Simulation summary

MFM capacitor at V = 0 (film: Pca21 Hf$_{0.5}$Zr$_{0.5}$O$_{2}$ (001), both electrodes: TiN (111) with Ti termination), 8 cation planes thick, ordered alloy, rock-salt TiN strained to fit the film, abrupt single-domain model, polarization counted from cubic fluorite, with 1/2 F added for each outermost cation at its top interface, polarized toward the top interface, planes counted from the interface that the polarization points away from
functional: r2SCAN+rVV10
remark: not checked against measurements
average atoms-in-molecules (AIM) charge per cation in cation layer 1: 2.20 e
average atoms-in-molecules (AIM) charge per cation in cation layer 2: 2.67 e
average atoms-in-molecules (AIM) charge per cation in cation layer 3: 2.67 e
average atoms-in-molecules (AIM) charge per cation in cation layer 4: 2.67 e
average atoms-in-molecules (AIM) charge per cation in cation layer 5: 2.67 e
average atoms-in-molecules (AIM) charge per cation in cation layer 6: 2.67 e

a shorted capacitor of wurtzite AlN (0001) between Ag(111) electrodes, 8 cation planes thick, fcc Ag strained to fit the film, abrupt single-domain model, planes counted from the interface that the polarization points away from
functional: r2SCAN+rVV10
remark: not checked against measurements; the electrode is strained by up to 5.3%; an electrode reconstructed
average atoms-in-molecules (AIM) charge per cation in cation layer 1: 2.39 e
average atoms-in-molecules (AIM) charge per cation in cation layer 2: 2.40 e
average atoms-in-molecules (AIM) charge per cation in cation layer 3: 2.40 e
average atoms-in-molecules (AIM) charge per cation in cation layer 4: 2.40 e
average atoms-in-molecules (AIM) charge per cation in cation layer 5: 2.40 e
average atoms-in-molecules (AIM) charge per cation in cation layer 6: 2.40 e

short-circuited SrRuO$_{3}$/BaTiO$_{3}$/SrRuO$_{3}$ (001) capacitor with a tetragonal P4mm film and SrO-terminated electrodes, 17 cation planes thick, ending in TiO2, cubic perovskite SrRuO3 strained to fit the film, abrupt single-domain model, with Al in place of all the outermost cations at its top interface, polarized toward the top interface, planes counted from the interface that the polarization points away from
functional: r2SCAN+rVV10
remark: not checked against measurements
average atoms-in-molecules (AIM) charge per cation in cation layer 1: 2.30 e
average atoms-in-molecules (AIM) charge per cation in cation layer 2: 1.56 e
average atoms-in-molecules (AIM) charge per cation in cation layer 3: 2.29 e
average atoms-in-molecules (AIM) charge per cation in cation layer 4: 1.56 e
average atoms-in-molecules (AIM) charge per cation in cation layer 5: 2.29 e
average atoms-in-molecules (AIM) charge per cation in cation layer 6: 1.56 e

(001) slab of Hf$_{0.5}$Zr$_{0.5}$O$_{2}$ in the polar orthorhombic Pca2_1 phase between the LaO faces of shorted LaNiO$_{3}$(001) electrodes, 8 cation planes thick, ordered alloy, cubic perovskite LaNiO3 strained to fit the film, abrupt single-domain model, polarization counted from cubic fluorite, planes counted from the interface that the polarization points away from
functional: r2SCAN+rVV10
remark: not checked against measurements; the electrode is strained by up to 6.2%; an electrode reconstructed
average atoms-in-molecules (AIM) charge per cation in cation layer 1: 2.63 e
average atoms-in-molecules (AIM) charge per cation in cation layer 2: 2.67 e
average atoms-in-molecules (AIM) charge per cation in cation layer 3: 2.67 e
average atoms-in-molecules (AIM) charge per cation in cation layer 4: 2.67 e
average atoms-in-molecules (AIM) charge per cation in cation layer 5: 2.67 e
average atoms-in-molecules (AIM) charge per cation in cation layer 6: 2.67 e

a shorted capacitor of polar (Pca21) Hf0.5Zr0.5O2 (001) between IrAl(110) electrodes, 8 cation planes thick, ordered alloy, CsCl-type IrAl strained to fit the film, abrupt single-domain model, polarization counted from cubic fluorite, polarized from bottom to top, with one O vacancy in the outermost layer at the bottom interface, one per 79 Å², neutral cell, planes counted from the interface that the polarization points away from
functional: r2SCAN+rVV10
remark: not checked against measurements
average atoms-in-molecules (AIM) charge per cation in cation layer 1: 2.50 e
average atoms-in-molecules (AIM) charge per cation in cation layer 2: 2.67 e
average atoms-in-molecules (AIM) charge per cation in cation layer 3: 2.67 e
average atoms-in-molecules (AIM) charge per cation in cation layer 4: 2.67 e
average atoms-in-molecules (AIM) charge per cation in cation layer 5: 2.67 e
average atoms-in-molecules (AIM) charge per cation in cation layer 6: 2.67 e

a shorted capacitor of wurtzite AlN (0001) between Ru(0001) electrodes, 12 cation planes thick, hcp Ru strained to fit the film, abrupt single-domain model, planes counted from the interface that the polarization points away from
functional: r2SCAN+rVV10
remark: not checked against measurements
average atoms-in-molecules (AIM) charge per cation in cation layer 1: 2.39 e
average atoms-in-molecules (AIM) charge per cation in cation layer 2: 2.40 e
average atoms-in-molecules (AIM) charge per cation in cation layer 3: 2.40 e
average atoms-in-molecules (AIM) charge per cation in cation layer 4: 2.40 e
average atoms-in-molecules (AIM) charge per cation in cation layer 5: 2.40 e
average atoms-in-molecules (AIM) charge per cation in cation layer 6: 2.40 e

a shorted capacitor of polar (Pca21) Hf0.5Zr0.5O2 (111) between Ru(0001) electrodes, 4 cation planes thick, ordered alloy, hcp Ru strained to fit the film, abrupt single-domain model, polarization counted from cubic fluorite, planes counted from the interface that the polarization points away from
functional: r2SCAN+rVV10
remark: not checked against measurements
average atoms-in-molecules (AIM) charge per cation in cation layer 1: 2.57 e
average atoms-in-molecules (AIM) charge per cation in cation layer 2: 2.67 e
average atoms-in-molecules (AIM) charge per cation in cation layer 3: 2.67 e
average atoms-in-molecules (AIM) charge per cation in cation layer 4: 2.51 e

wurtzite Al$_{0.75}$Sc$_{0.25}$N(0001) capacitor with Ti-terminated TiB$_{2}$(0001) electrodes under short-circuit boundary conditions, 8 cation planes thick, ordered alloy with zigzag chains of the rarer cation, AlB2-type TiB2 strained to fit the film, abrupt single-domain model, planes counted from the interface that the polarization points away from
functional: r2SCAN+rVV10
remark: not checked against measurements; the electrode is strained by up to 6.8%
average atoms-in-molecules (AIM) charge per cation in cation layer 1: 2.24 e
average atoms-in-molecules (AIM) charge per cation in cation layer 2: 2.26 e
average atoms-in-molecules (AIM) charge per cation in cation layer 3: 2.26 e
average atoms-in-molecules (AIM) charge per cation in cation layer 4: 2.26 e
average atoms-in-molecules (AIM) charge per cation in cation layer 5: 2.26 e
average atoms-in-molecules (AIM) charge per cation in cation layer 6: 2.26 e

short-circuited TiC(111)/GaN(0001)/TiC(111) capacitor with a wurtzite film and C-terminated electrodes, 8 cation planes thick, rock-salt TiC strained to fit the film, single domain, planes counted from the interface that the polarization points away from
functional: r2SCAN+rVV10
remark: not checked against measurements; an interface reacted
average atoms-in-molecules (AIM) charge per cation in cation layer 1: 1.24 e
average atoms-in-molecules (AIM) charge per cation in cation layer 2: 1.61 e
average atoms-in-molecules (AIM) charge per cation in cation layer 3: 1.62 e
average atoms-in-molecules (AIM) charge per cation in cation layer 4: 1.62 e
average atoms-in-molecules (AIM) charge per cation in cation layer 5: 1.62 e
average atoms-in-molecules (AIM) charge per cation in cation layer 6: 1.62 e

wurtzite Al$_{0.67}$Sc$_{0.33}$N(0001) capacitor with W-terminated WN(0001) electrodes under short-circuit boundary conditions, 8 cation planes thick, ordered alloy with zigzag chains of the rarer cation, NiAs-type WN strained to fit the film, abrupt single-domain model, planes counted from the interface that the polarization points away from
functional: r2SCAN+rVV10
remark: not checked against measurements
average atoms-in-molecules (AIM) charge per cation in cation layer 1: 2.17 e
average atoms-in-molecules (AIM) charge per cation in cation layer 2: 2.23 e
average atoms-in-molecules (AIM) charge per cation in cation layer 3: 2.23 e
average atoms-in-molecules (AIM) charge per cation in cation layer 4: 2.23 e
average atoms-in-molecules (AIM) charge per cation in cation layer 5: 2.23 e
average atoms-in-molecules (AIM) charge per cation in cation layer 6: 2.23 e

Ru/o-ZrO$_{2}$/Ru stack in short circuit ((111)-oriented Pca2_1 film, (0001)-oriented metal), 6 cation planes thick, hcp Ru strained to fit the film, abrupt single-domain model, polarization counted from cubic fluorite, planes counted from the interface that the polarization points away from
functional: r2SCAN+rVV10
remark: not checked against measurements
average atoms-in-molecules (AIM) charge per cation in cation layer 1: 2.58 e
average atoms-in-molecules (AIM) charge per cation in cation layer 2: 2.68 e
average atoms-in-molecules (AIM) charge per cation in cation layer 3: 2.68 e
average atoms-in-molecules (AIM) charge per cation in cation layer 4: 2.68 e
average atoms-in-molecules (AIM) charge per cation in cation layer 5: 2.68 e
average atoms-in-molecules (AIM) charge per cation in cation layer 6: 2.52 e

W/o-Hf$_{0.5}$Zr$_{0.5}$O$_{2}$/W stack in short circuit ((001)-oriented Pca2_1 film, (110)-oriented metal), 8 cation planes thick, ordered alloy, bcc W strained to fit the film, abrupt single-domain model, polarization counted from cubic fluorite, with Ta in place of all the outermost cations and 1/2 O added for each outermost cation at its top interface, polarized toward the top interface, planes counted from the interface that the polarization points away from
functional: r2SCAN+rVV10
remark: not checked against measurements
average atoms-in-molecules (AIM) charge per cation in cation layer 1: 2.43 e
average atoms-in-molecules (AIM) charge per cation in cation layer 2: 2.67 e
average atoms-in-molecules (AIM) charge per cation in cation layer 3: 2.67 e
average atoms-in-molecules (AIM) charge per cation in cation layer 4: 2.67 e
average atoms-in-molecules (AIM) charge per cation in cation layer 5: 2.67 e
average atoms-in-molecules (AIM) charge per cation in cation layer 6: 2.67 e

NiAl/ZrO$_{2}$/NiAl capacitor (polar Pca2_1 (001) film, (110) electrodes, short-circuited), ferroelectric thickness 8 cation layers, mismatch strain applied to CsCl-type NiAl, abrupt junctions, one domain, P referred to centrosymmetric cubic fluorite, layer 1 next to the electrode that P points away from
functional: r2SCAN+rVV10
remark: not checked against measurements; the electrode is strained by up to 7.8%; an electrode reconstructed
average atoms-in-molecules (AIM) charge per cation in cation layer 1: 2.61 e
average atoms-in-molecules (AIM) charge per cation in cation layer 2: 2.68 e
average atoms-in-molecules (AIM) charge per cation in cation layer 3: 2.68 e
average atoms-in-molecules (AIM) charge per cation in cation layer 4: 2.68 e
average atoms-in-molecules (AIM) charge per cation in cation layer 5: 2.68 e
average atoms-in-molecules (AIM) charge per cation in cation layer 6: 2.68 e

Al(111)/wz-Al$_{0.67}$Sc$_{0.33}$N(0001)/Al(111) heterostructure under short-circuit conditions, 8 cation planes thick, ordered alloy with zigzag chains of the rarer cation, fcc Al strained to fit the film, abrupt single-domain model, with 1/3 N removed and 1/3 O added for each outermost cation at its top interface, polarized away from the top interface, planes counted from the interface that the polarization points away from
functional: r2SCAN+rVV10
remark: not checked against measurements
average atoms-in-molecules (AIM) charge per cation in cation layer 1: 2.24 e
average atoms-in-molecules (AIM) charge per cation in cation layer 2: 2.24 e
average atoms-in-molecules (AIM) charge per cation in cation layer 3: 2.23 e
average atoms-in-molecules (AIM) charge per cation in cation layer 4: 2.23 e
average atoms-in-molecules (AIM) charge per cation in cation layer 5: 2.23 e
average atoms-in-molecules (AIM) charge per cation in cation layer 6: 2.23 e

a shorted capacitor of polar (Pca21) HfO2 (111) between Si-ended CoSi2(111) electrodes, 6 cation planes thick, fluorite-type CoSi2 strained to fit the film, abrupt single-domain model, polarization counted from cubic fluorite, planes counted from the interface that the polarization points away from
functional: r2SCAN+rVV10
remark: not checked against measurements; the electrode is strained by up to 5.3%
average atoms-in-molecules (AIM) charge per cation in cation layer 1: 2.59 e
average atoms-in-molecules (AIM) charge per cation in cation layer 2: 2.66 e
average atoms-in-molecules (AIM) charge per cation in cation layer 3: 2.66 e
average atoms-in-molecules (AIM) charge per cation in cation layer 4: 2.66 e
average atoms-in-molecules (AIM) charge per cation in cation layer 5: 2.66 e
average atoms-in-molecules (AIM) charge per cation in cation layer 6: 2.56 e

shorted ferroelectric capacitor with P4mm PbTiO$_{3}$(001) meeting the terminal Rh plane of RhAl(001) at both interfaces, 16 cation planes thick, ending in TiO2 below and PbO above, CsCl-type RhAl strained to fit the film, abrupt single-domain model, polarized away from the top interface, planes counted from the interface that the polarization points away from
functional: r2SCAN+rVV10
remark: not checked against measurements; the electrode is strained by up to 7.8%
average atoms-in-molecules (AIM) charge per cation in cation layer 1: 1.37 e
average atoms-in-molecules (AIM) charge per cation in cation layer 2: 2.30 e
average atoms-in-molecules (AIM) charge per cation in cation layer 3: 1.43 e
average atoms-in-molecules (AIM) charge per cation in cation layer 4: 2.30 e
average atoms-in-molecules (AIM) charge per cation in cation layer 5: 1.43 e
average atoms-in-molecules (AIM) charge per cation in cation layer 6: 2.30 e

polar orthorhombic Hf$_{0.5}$Zr$_{0.5}$O$_{2}$(111) thin film (space group Pca2_1) with rhodium (111) top and bottom electrodes shorted together, 6 cation planes thick, ordered alloy, fcc Rh strained to fit the film, abrupt single-domain model, polarization counted from cubic fluorite, polarized from bottom to top, with one O vacancy just above cation plane 5 from the bottom (by its place in the cubic fluorite), on a site that is threefold in the bulk, one per 45 Å², neutral cell, planes counted from the interface that the polarization points away from
functional: r2SCAN+rVV10
remark: not checked against measurements; the defect is spread over several sites
average atoms-in-molecules (AIM) charge per cation in cation layer 1: 2.59 e
average atoms-in-molecules (AIM) charge per cation in cation layer 2: 2.67 e
average atoms-in-molecules (AIM) charge per cation in cation layer 3: 2.67 e
average atoms-in-molecules (AIM) charge per cation in cation layer 4: 2.67 e
average atoms-in-molecules (AIM) charge per cation in cation layer 5: 2.66 e
average atoms-in-molecules (AIM) charge per cation in cation layer 6: 2.46 e

a shorted capacitor of polar (Pca21) Hf0.5Zr0.5O2 (001) between Mo(110) electrodes, 8 cation planes thick, ordered alloy, bcc Mo strained to fit the film, abrupt single-domain model, polarization counted from cubic fluorite, polarized from bottom to top, with one O vacancy between cation planes 3 and 4 from the bottom, on a site that is fourfold in the bulk, one per 79 Å², neutral cell, planes counted from the interface that the polarization points away from
functional: r2SCAN+rVV10
remark: not checked against measurements
average atoms-in-molecules (AIM) charge per cation in cation layer 1: 2.45 e
average atoms-in-molecules (AIM) charge per cation in cation layer 2: 2.67 e
average atoms-in-molecules (AIM) charge per cation in cation layer 3: 2.54 e
average atoms-in-molecules (AIM) charge per cation in cation layer 4: 2.59 e
average atoms-in-molecules (AIM) charge per cation in cation layer 5: 2.67 e
average atoms-in-molecules (AIM) charge per cation in cation layer 6: 2.67 e

a shorted capacitor of wurtzite AlN (0001) between RuAl(110) electrodes, 8 cation planes thick, CsCl-type RuAl strained to fit the film, abrupt single-domain model, planes counted from the interface that the polarization points away from
functional: r2SCAN+rVV10
remark: not checked against measurements; the electrode is strained by up to 6.2%; an electrode reconstructed
average atoms-in-molecules (AIM) charge per cation in cation layer 1: 2.39 e
average atoms-in-molecules (AIM) charge per cation in cation layer 2: 2.40 e
average atoms-in-molecules (AIM) charge per cation in cation layer 3: 2.40 e
average atoms-in-molecules (AIM) charge per cation in cation layer 4: 2.40 e
average atoms-in-molecules (AIM) charge per cation in cation layer 5: 2.40 e
average atoms-in-molecules (AIM) charge per cation in cation layer 6: 2.40 e

CoAl/Hf$_{0.5}$Zr$_{0.5}$O$_{2}$/CoAl capacitor (polar Pca2_1 (001) film, (110) electrodes, short-circuited), 8 cation planes thick, ordered alloy, CsCl-type CoAl strained to fit the film, abrupt single-domain model, polarization counted from cubic fluorite, polarized from bottom to top, with one O moved from the film's outermost layer into the electrode at the top interface, one per 79 Å², neutral cell, planes counted from the interface that the polarization points away from
functional: r2SCAN+rVV10
remark: not checked against measurements; the electrode is strained by up to 6.9%
average atoms-in-molecules (AIM) charge per cation in cation layer 1: 2.53 e
average atoms-in-molecules (AIM) charge per cation in cation layer 2: 2.67 e
average atoms-in-molecules (AIM) charge per cation in cation layer 3: 2.67 e
average atoms-in-molecules (AIM) charge per cation in cation layer 4: 2.67 e
average atoms-in-molecules (AIM) charge per cation in cation layer 5: 2.67 e
average atoms-in-molecules (AIM) charge per cation in cation layer 6: 2.67 e

short-circuited TiN(111)/Al$_{0.67}$Sc$_{0.33}$N(0001)/TiN(111) capacitor with a wurtzite film and Ti-terminated electrodes, 8 cation planes thick, ordered alloy with zigzag chains of the rarer cation, rock-salt TiN strained to fit the film, single domain, with 1/3 N added for each outermost cation at its top interface, polarized away from the top interface, planes counted from the interface that the polarization points away from
functional: r2SCAN+rVV10
remark: not checked against measurements; the electrode is strained by up to 5.6%; an interface reacted
average atoms-in-molecules (AIM) charge per cation in cation layer 1: 2.14 e
average atoms-in-molecules (AIM) charge per cation in cation layer 2: 2.21 e
average atoms-in-molecules (AIM) charge per cation in cation layer 3: 2.23 e
average atoms-in-molecules (AIM) charge per cation in cation layer 4: 2.23 e
average atoms-in-molecules (AIM) charge per cation in cation layer 5: 2.22 e
average atoms-in-molecules (AIM) charge per cation in cation layer 6: 2.22 e

shorted ferroelectric capacitor with P4mm KNbO$_{3}$(001) meeting the terminal Co plane of CoAl(001) at both interfaces, 17 cation layers, NbO$_{2}$-terminated, CsCl-type CoAl strained to match the film, abrupt interfaces, single domain, layers numbered from the interface the polarization points away from
functional: r2SCAN+rVV10
remark: not checked against measurements
average atoms-in-molecules (AIM) charge per cation in cation layer 1: 2.53 e
average atoms-in-molecules (AIM) charge per cation in cation layer 2: 0.83 e
average atoms-in-molecules (AIM) charge per cation in cation layer 3: 2.86 e
average atoms-in-molecules (AIM) charge per cation in cation layer 4: 0.83 e
average atoms-in-molecules (AIM) charge per cation in cation layer 5: 2.87 e
average atoms-in-molecules (AIM) charge per cation in cation layer 6: 0.83 e

(100)-oriented t-ZrO$_{2}$ (P42/nmc) between two tungsten (110) electrodes shorted together, 8 cation planes thick, clamped to the polar phase's lattice, pseudocubic indices, fourfold axis in the plane along the polar phase's long axis, bcc W strained to fit the film, abrupt single-domain model, planes counted from an interface, mean of both sides
functional: r2SCAN+rVV10
remark: not checked against measurements
average atoms-in-molecules (AIM) charge per cation in cation layer 1: 2.34 e
average atoms-in-molecules (AIM) charge per cation in cation layer 2: 2.67 e
average atoms-in-molecules (AIM) charge per cation in cation layer 3: 2.68 e
average atoms-in-molecules (AIM) charge per cation in cation layer 4: 2.68 e

Al/o-Hf$_{0.5}$Zr$_{0.5}$O$_{2}$/Al stack in short circuit ((001)-oriented Pca2_1 film, (111)-oriented metal), 8 cation layers, ordered alloy, fcc Al strained to match the film, abrupt interfaces, single domain, polarization referenced to cubic fluorite, layers numbered along the polarization direction
functional: r2SCAN+rVV10
remark: not checked against measurements; the electrode is strained by up to 6.9%
average atoms-in-molecules (AIM) charge per cation in cation layer 1: 2.60 e
average atoms-in-molecules (AIM) charge per cation in cation layer 2: 2.67 e
average atoms-in-molecules (AIM) charge per cation in cation layer 3: 2.67 e
average atoms-in-molecules (AIM) charge per cation in cation layer 4: 2.67 e
average atoms-in-molecules (AIM) charge per cation in cation layer 5: 2.67 e
average atoms-in-molecules (AIM) charge per cation in cation layer 6: 2.67 e

a shorted capacitor of wurtzite AlN (0001) between B-ended TiB2(0001) electrodes, 8 cation planes thick, AlB2-type TiB2 strained to fit the film, abrupt single-domain model, planes counted from the interface that the polarization points away from
functional: r2SCAN+rVV10
remark: not checked against measurements
average atoms-in-molecules (AIM) charge per cation in cation layer 1: 2.40 e
average atoms-in-molecules (AIM) charge per cation in cation layer 2: 2.40 e
average atoms-in-molecules (AIM) charge per cation in cation layer 3: 2.40 e
average atoms-in-molecules (AIM) charge per cation in cation layer 4: 2.40 e
average atoms-in-molecules (AIM) charge per cation in cation layer 5: 2.40 e
average atoms-in-molecules (AIM) charge per cation in cation layer 6: 2.40 e

MFM capacitor at V = 0 (film: Pca21 HfO$_{2}$ (001), both electrodes: NbN (111) with Nb termination), 8 cation layers thick, rock-salt NbN strained to match the film, abrupt interfaces, single domain, polarization referenced to cubic fluorite, layers numbered from the interface the polarization points away from
functional: r2SCAN+rVV10
remark: not checked against measurements
average atoms-in-molecules (AIM) charge per cation in cation layer 1: 2.32 e
average atoms-in-molecules (AIM) charge per cation in cation layer 2: 2.65 e
average atoms-in-molecules (AIM) charge per cation in cation layer 3: 2.65 e
average atoms-in-molecules (AIM) charge per cation in cation layer 4: 2.65 e
average atoms-in-molecules (AIM) charge per cation in cation layer 5: 2.65 e
average atoms-in-molecules (AIM) charge per cation in cation layer 6: 2.65 e

short-circuited HfN(111)/GaN(0001)/HfN(111) capacitor with a wurtzite film and Hf-terminated electrodes, 8 cation planes thick, rock-salt HfN strained to fit the film, single domain, planes counted from the interface that the polarization points away from
functional: r2SCAN+rVV10
remark: not checked against measurements; an interface reacted
average atoms-in-molecules (AIM) charge per cation in cation layer 1: 0.62 e
average atoms-in-molecules (AIM) charge per cation in cation layer 2: 1.62 e
average atoms-in-molecules (AIM) charge per cation in cation layer 3: 1.62 e
average atoms-in-molecules (AIM) charge per cation in cation layer 4: 1.62 e
average atoms-in-molecules (AIM) charge per cation in cation layer 5: 1.62 e
average atoms-in-molecules (AIM) charge per cation in cation layer 6: 1.62 e

a shorted capacitor of polar (Pca21) HfO2 (001) between NiO2-ended LaNiO3(001) electrodes, 8 cation planes thick, cubic perovskite LaNiO3 strained to fit the film, abrupt single-domain model, polarization counted from cubic fluorite, planes counted from the interface that the polarization points away from
functional: r2SCAN+rVV10
remark: not checked against measurements; the electrode is strained by up to 6.6%; an electrode reconstructed
average atoms-in-molecules (AIM) charge per cation in cation layer 1: 2.65 e
average atoms-in-molecules (AIM) charge per cation in cation layer 2: 2.66 e
average atoms-in-molecules (AIM) charge per cation in cation layer 3: 2.66 e
average atoms-in-molecules (AIM) charge per cation in cation layer 4: 2.66 e
average atoms-in-molecules (AIM) charge per cation in cation layer 5: 2.66 e
average atoms-in-molecules (AIM) charge per cation in cation layer 6: 2.66 e

a shorted capacitor of wurtzite Al0.67Sc0.33N (0001) between C-ended TaC(111) electrodes, 8 cation planes thick, ordered alloy with zigzag chains of the rarer cation, rock-salt TaC strained to fit the film, abrupt single-domain model, planes counted from the interface that the polarization points away from
functional: r2SCAN+rVV10
remark: not checked against measurements
average atoms-in-molecules (AIM) charge per cation in cation layer 1: 2.19 e
average atoms-in-molecules (AIM) charge per cation in cation layer 2: 2.23 e
average atoms-in-molecules (AIM) charge per cation in cation layer 3: 2.23 e
average atoms-in-molecules (AIM) charge per cation in cation layer 4: 2.23 e
average atoms-in-molecules (AIM) charge per cation in cation layer 5: 2.23 e
average atoms-in-molecules (AIM) charge per cation in cation layer 6: 2.23 e

shorted capacitor of polar (Pca21) Hf0.5Zr0.5O2 (001) on Ti-ended TiN(111) and under W(110), 8 cation planes thick, ordered alloy, rock-salt TiN and bcc W strained to fit the film, abrupt single-domain model, polarization counted from cubic fluorite, polarized toward the top interface, planes counted from the interface that the polarization points away from
functional: r2SCAN+rVV10
remark: not checked against measurements
average atoms-in-molecules (AIM) charge per cation in cation layer 1: 2.24 e
average atoms-in-molecules (AIM) charge per cation in cation layer 2: 2.66 e
average atoms-in-molecules (AIM) charge per cation in cation layer 3: 2.67 e
average atoms-in-molecules (AIM) charge per cation in cation layer 4: 2.67 e
average atoms-in-molecules (AIM) charge per cation in cation layer 5: 2.67 e
average atoms-in-molecules (AIM) charge per cation in cation layer 6: 2.67 e

short-circuited HfN(111)/AlN(0001)/HfN(111) capacitor with a wurtzite film and N-terminated electrodes, film thickness 8 cation planes, misfit strain taken up by rock-salt HfN, sharp interfaces, no domain walls, P directed away from the interface at plane 1
functional: r2SCAN+rVV10
remark: not checked against measurements
average atoms-in-molecules (AIM) charge per cation in cation layer 1: 2.40 e
average atoms-in-molecules (AIM) charge per cation in cation layer 2: 2.39 e
average atoms-in-molecules (AIM) charge per cation in cation layer 3: 2.40 e
average atoms-in-molecules (AIM) charge per cation in cation layer 4: 2.40 e
average atoms-in-molecules (AIM) charge per cation in cation layer 5: 2.40 e
average atoms-in-molecules (AIM) charge per cation in cation layer 6: 2.40 e

Ru/o-HfO$_{2}$/Ru stack in short circuit ((111)-oriented Pca2_1 film, (0001)-oriented metal), 4 cation planes thick, hcp Ru strained to fit the film, abrupt single-domain model, polarization counted from cubic fluorite, planes counted from the interface that the polarization points away from
functional: r2SCAN+rVV10
remark: not checked against measurements
average atoms-in-molecules (AIM) charge per cation in cation layer 1: 2.57 e
average atoms-in-molecules (AIM) charge per cation in cation layer 2: 2.66 e
average atoms-in-molecules (AIM) charge per cation in cation layer 3: 2.66 e
average atoms-in-molecules (AIM) charge per cation in cation layer 4: 2.51 e